DFT results

When the (111) surface of Cs3NpO4(OH)2·3H2O (C2/c) (ending in H (out of OH) over O (out of OH), H (out of OH), CsH, H, O (out of OH) and OH) is calculated with r2SCAN, the energy of filled surface states above the top of the valence band is 0.15 eV, the surface LUMO depth below the bulk conduction band minimum is 0.17 eV and the direction-averaged surface stress (tensile positive) is 0.4 N/m.